{"formula": "SrY4Se5", "sg": "No. 12", "xc": "r2SCAN+rVV10", "reflectance trough wavelength [nm]": 420, "R at the reflectance dip [%]": 6}
{"formula": "La6NiSn2", "sg": "No. 225", "xc": "r²SCAN", "reflectance trough wavelength [nm]": 520, "R at the reflectance dip [%]": 44}
{"formula": "Pt3Ga7", "sg": "No. 229", "xc": "r²SCAN", "reflectance trough wavelength [nm]": 430, "R at the reflectance dip [%]": 48}
{"formula": "Ba2Rh3AuSn4", "sg": "No. 115", "xc": "r²SCAN", "reflectance trough wavelength [nm]": 720, "R at the reflectance dip [%]": 57}